amorphous Ga-Zn oxide (Ga:Zn = 1:1), Ga atom (with a share of the trapped electrons; neighbours O at 1.96, 1.97 and 1.97 Å; nearest metal Zn at 2.41 Å; 2.56 Å from the defect) at interstitial H (charge -1; as a hydroxyl; nearest metals Zn at 2.4 Å, Ga at 2.5 Å, Ga at 2.6 Å, Zn at 2.7 Å and Ga at 3.0 Å) | HSE06 on r²SCAN geometries (remark: such values missed their lab check; a learned potential made the glass; metals trap two of the electrons; includes a lasting rearrangement of the glass) | nuclear quadrupole coupling constant C_Q of ⁷¹Ga: 36.5 MHz | asymmetry ηQ of the quadrupole coupling tensor: 0.56
rhenium diffusion along the CSL heterointerface of Mo(110) and Ti-terminated TiN(111), matched at 14:13 surface cells, rotated by 0.8°, TiN strained by 0.2% and -2.7% | PBEsol (remark: the same calculation in r2SCAN missed its lab check; an idealized interface) | total activation energy for diffusion along [-111]: 4.15 eV | total activation energy for diffusion along [1-12]: 4.15 eV
a-Ga-Zn-O (cation ratio Ga:Zn = 2:1), O atom (bonded to 3 Ga; 2.25 Å from the defect) at interstitial H (charge -1; as a hydroxyl; nearest metals Ga at 2.4 Å, Zn at 2.5 Å, Zn at 2.7 Å, Ga at 3.2 Å and Ga at 3.2 Å) | HSE06 on r²SCAN geometries (remark: such values missed their lab check; a learned potential made the glass; metals trap two of the electrons) | ¹⁷O QCC (C_Q): 6.01 MHz
Cl-terminated Si(100)-(2×1) (one Cl per dimer atom), one impact of a neutral 50 eV Ar atom, incident at 75° from the normal, on a line that passes 0.97 Å from Cl 1.9 Å above the top and 0.70 Å from Cl 1.9 Å above the top, slab at 0 K, depths below the host's highest atom, negative above it | r²SCAN molecular dynamics (remark: one trajectory, not a mean) | PE gain (t = 537.4 fs): 1.14 eV
hydroxylated α-Al2O3(1-102), with 4.1 terminal OH and 4.1 bridging OH per nm², after replacing 8.2 OH per nm² by Cl, reaction OH(surface) + HCl(g) → Cl(surface) + H2O(g), 1.22 nm² cell | HSE06//r²SCAN+rVV10 (remark: not checked against measurements; a rebuilt layer, which a real surface needn't reach; the starting surface has a lower form) | coverage-averaged reaction energy, 0 → this coverage: 0.26 eV | average reaction energy from 5.8 per nm² to this coverage: 0.71 eV
a-In-Ga-O (cation ratio In:Ga = 1:1), O atom (bonded to 3 In; 3.41 Å from the defect) at an O vacancy (charge +2; the missing O was bonded to 3 In and 1 Ga; nearest metals In at 2.1 Å, Ga at 2.2 Å, In at 2.3 Å, In at 2.6 Å and Ga at 3.4 Å) | r2SCAN (remark: such values missed their lab check; a learned potential made the glass) | ¹⁷O QCC (C_Q): 5.37 MHz | asymmetry ηQ of the quadrupole coupling tensor: 0.52
cubic MgAl2O4 (Fd-3m, No. 227), spinel structure, in tension along [100], other stresses relaxed | r2SCAN (remark: not checked against measurements; approximate; only a few wavevectors were tested) | true stress at the onset of the first instability (soft phonon mode): 23.5 GPa | relative elongation ΔL/L0 at the first loss of stability: 15.1 %
H-Ge(111) surface with each top Ge atom singly terminated, etch step (*Ge)SiCl3 + HF(g) + H2O(g) → *GeH + H2O(g) + SiCl3F(g) (HF breaking the last Si-Ge back bond, with H2O as the proton's relay), 1.25 nm² cell | HSE06-D3(BJ)//r²SCAN+rVV10 with a ωB97M-V cluster correction (remark: not checked against measurements) | total binding energy of the two coadsorbed reactants relative to the free molecules and surface (negative if bound): -0.71 eV | E_rxn (non-interacting products minus non-interacting reactants): -0.71 eV | reaction energy from separated reactants to adsorbed products: -1.18 eV | E(both gaseous products desorbed) − E(both adsorbed): 0.46 eV
solid CuO (P21/c), etch reaction CuO(s) + 2 HCl(g) + 2 NH3(g) → CuCl2(NH3)2(g) + H2O(g) | rev-vdW-DF2//r²SCAN+rVV10 (remark: only r2SCAN+rVV10 has a lab check's verdict; r2SCAN+rVV10 distorts this crystal's cell) | net reaction energy per atom removed: -1.69 eV
rutile SnO2, point defect Cr(Sn), charge +2, spin 1, about C2v symmetry, nucleus: O with 1 Cr at 1.88 Å and 2 Sn at 2.13 to 2.16 Å, 1.88 Å from the atom with the most spin, mean of 4 alike | r²SCAN on HSE06 geometries (remark: in a test radical the isotropic part was over 25% off the all-electron value) | ¹⁷O A_iso: 0.15 MHz | electron–nuclear dipolar coupling constant T for ¹⁷O (A∥ = A_iso + 2T): -1.62 MHz
amorphous Ga-Zn oxide (Ga:Zn = 1:5), Zn atom (bonded to 3 O; to 4 O without the defect; 2.38 Å from the defect) at an O vacancy holding one H (charge +1; as H on metal; the missing O was bonded to 1 Ga and 3 Zn; nearest metals Zn at 1.9 Å, Ga at 2.0 Å, Zn at 2.0 Å, Zn at 2.4 Å and Zn at 3.1 Å) | HSE06 on r²SCAN geometries (remark: such values missed their lab check; a learned potential made the glass) | electric quadrupole interaction constant C_Q(⁶⁷Zn): 47.2 MHz
amorphous form of InGaZnO4, Ga atom (bonded to 4 O; 3.24 Å from the defect) at an O vacancy with one H 4.2 Å away (charge -1; as H on metal; the missing O was bonded to 2 In, 1 Ga and 1 Zn; the metals nearest to the vacant site are In at 1.6 Å, In at 2.0 Å, Zn at 2.2 Å, Ga at 3.3 Å and Ga at 3.4 Å) | r2SCAN (remark: such values missed their lab check; a learned potential made the glass; metals trap two of the electrons, and in HSE06 such forms are almost never as stable as charge +1) | nuclear quadrupole coupling constant C_Q of ⁷¹Ga: 25.0 MHz | asymmetry ηQ of the quadrupole coupling tensor: 0.28
a shorted capacitor of polar (Pca21) Hf0.5Zr0.5O2 (111) between Ru(0001) electrodes, 6 cation planes thick, ordered alloy, hcp Ru strained to fit the film, abrupt single-domain model, polarization counted from cubic fluorite, with Hf in place of all the outermost cations at its top interface, polarized away from the top interface | LDA on r²SCAN+rVV10 geometries (remark: not checked against measurements) | out-of-plane electric field in the film (negative when opposite to the polarization): 1.8 MV/cm
stack of 6 MoS2 monolayers in AbA/BcB/AbA/BcB/CaC/BcB order from the bottom, sites lettered from the bottom, anions in capitals | optB86b-vdW (remark: not checked against measurements) | distance between neighboring atomic planes at the interface of layers 1 and 2 from the bottom: 3.037 angstrom | distance between neighboring atomic planes at the interface of layers 2 and 3 from the bottom: 3.036 angstrom | distance between neighboring atomic planes at the interface of layers 3 and 4 from the bottom: 3.036 angstrom | distance between neighboring atomic planes at the interface of layers 4 and 5 from the bottom: 3.035 angstrom | distance between neighboring atomic planes at the interface of layers 5 and 6 from the bottom: 3.037 angstrom
GaN, Si(Ga)–Li(Ga), charge 0, spin 1/2, about Cs symmetry, nucleus: Li with 3 N at 1.95 to 2.02 Å, part of the defect, 2.47 Å from the atom with the most spin | HSE06 | p-projected spin magnetization within the atom's PAW sphere: 0.001 electrons
Si-site vacancy close to the SiO2/Si0.5Ge0.5(001) interface with relaxed Si0.5Ge0.5, 0.8 Å into the Si0.5Ge0.5 from interface 2, at a site bonded to 1 Ge + 2 O + 1 Si | HSE06 (remark: one site in one model; one charge is only metastable; includes a wider rearrangement of the stack; this method missed its lab check) | +2/+1 trap level above the Si0.5Ge0.5 valence band edge: -0.30 eV | CTL (+2/+1) depth below the Si0.5Ge0.5 CBM: 1.23 eV | +2/+1 CTL referenced to the VBM of amorphous SiO2: 3.96 eV | CTL (+2/+1) depth below the a-SiO2 CBM: 3.51 eV | +1/0 trap level above the Si0.5Ge0.5 valence band edge: -0.21 eV | CTL (+1/0) depth below the Si0.5Ge0.5 CBM: 1.14 eV
aminated monoclinic HfO2(001) slab with 3.8 NH2 and 3.8 OH per nm², both in bridge sites, F atom (bonded to 2 Hf of the surface) of reacted HF (split into F (on Hf) and H (on N)), coverage 0.95 per nm² | HSE06 ΔSCF on r²SCAN+rVV10 geometries (remark: its lab check passed, but had no case like this; the surface is metastable, as it has a lower form; other products may be lower) | binding energy Eb of the fluorine 1s level with respect to the vacuum level of the surface without adsorbates (calibrated to one measured line): 689.25 eV
ordered Hf0.5Zr0.5O2 (Pc, No. 7), W(Hf)–Mg(Hf), an ordered alloy, in its lowest form at each charge | DD-r²SCAN (remark: the supercell may bias an open shell's anisotropy; not checked against measurements) | minimum eigenvalue of the elastic dipole tensor P(q = -1), electron chemical potential at the VBM (positive for a defect that expands the host): -6.8 eV | middle eigenvalue of the elastic dipole tensor, charge state -1, EF at the valence band maximum (positive for lattice expansion): -4.2 eV | highest elastic dipole principal value for the defect with charge -1, Fermi level at the top of the valence band (expansion positive): -1.2 eV
solid Sc(C8H13O3)3 (C8H13O3 has SMILES CC([O-])=CC(=O)OC(C)(C)C), molecular crystal, space group P21/c, 4 formula units per primitive cell, hypothetical packing copied from the Fe analogue | r²SCAN+rVV10//rev-vdW-DF2 (remark: the same calculation in rev-vdW-DF2 missed its lab check on differences between like compounds) | electronic sublimation energy (no vibrational corrections): 166.8 kJ mol⁻¹ | approximate solid-to-gas enthalpy change at 298 K (static energy change − 2RT): 161.8 kJ mol⁻¹
Si2Cl6* → 2 SiCl3* on Si-terminated Mo3Si(110) with 3.0 CO/nm² preadsorbed, 1.35 nm² cell | optB88-vdW//rev-vdW-DF2 (remark: the same calculation in rev-vdW-DF2 missed its lab check on clean surfaces' barriers; DFT didn't follow the whole path) | forward activation barrier from the adsorbed reactant: 0.59 eV
tetragonal HfSiO4 (I41/amd, No. 141), F(O)–Al(Si), charge -1, spin 1/2, about Cs symmetry, nucleus: O with 1 Si at 1.60 Å and 2 Hf at 2.18 to 2.19 Å, 2.18 Å from the atom with the most spin, mean of 2 alike | HSE06 (remark: this charge is never the stable one) | smallest-magnitude principal value of the ¹⁷O hyperfine tensor: 4.14 MHz | intermediate-magnitude principal value of the ¹⁷O hyperfine tensor: 9.20 MHz | ¹⁷O HFC principal value Aii (greatest in magnitude): 9.64 MHz | core-polarization contribution to the ¹⁷O isotropic hyperfine coupling constant: 0.28 MHz
a shorted capacitor of wurtzite ZnO (0001) between N-ended TiN(111) electrodes, 8 cation planes thick, rock-salt TiN strained to fit the film, single domain | PBEsol on r²SCAN+rVV10 geometries (remark: the same calculation in HSE06 missed its lab check; an electrode reconstructed; an interface reacted; a band edge may be pinned at the Fermi level) | electron injection barrier at the electrode from which the polarization points away: 0.35 eV | φBn at the interface where P points from the film into the electrode: 0.04 eV | p-type SBH (polarization away from the interface): 0.37 eV | hole SBH at the interface on the head side of the polarization vector: 0.67 eV
GaSb (F-43m) with Si on 6.25% of the Ga sites (1.1×10²¹ cm⁻³), periodic array of neutral dopants, at the undoped r2SCAN+rVV10 lattice, no spin-orbit coupling | TASK on r²SCAN geometries (remark: not checked against measurements) | impurity potential seen by electrons 0.17 eV from EC at a crystal momentum transfer of 1.03 Å⁻¹ (rms matrix element × V_cell): 43 eV Å³
α-cristobalite SiO2(101) with 2.4 OSiMe3 and 2.4 OH per nm², N atom (in a molecule with no bond to the surface; bonded to 2 C) of intact adsorbed 1,2,4-triazole, coverage 0.61 per nm² | r²SCAN on r²SCAN+rVV10 geometries (remark: one of several forms of this termination) | N Bader charge (ground state): -1.27 e | Bader charge on N in the core-hole state, including the charge of the hole: -1.12 e | Bader electrons gained by the adsorbate upon core-hole creation (overestimates the charge transfer): 0.10